Calculated properties

According to rev-vdW-DF2, CoCl2 adsorbed on Co/Si-terminated CoSi(100) precovered with 6.8 CH3 per nm² (1.17 nm² cell) (remark: the layer rearranges into a higher form than its reference, and a lower one may exist) has a shortest interfacial Co–Si bond, adsorbate Co to surface Si of 2.20 Å, a shortest bond from adsorbate Co to surface Co of 2.44 Å, a shortest interfacial Cl–Co bond, adsorbate Cl to surface Co of 2.28 Å and a d_max(Co-Cl) within the adsorbate of 2.22 Å.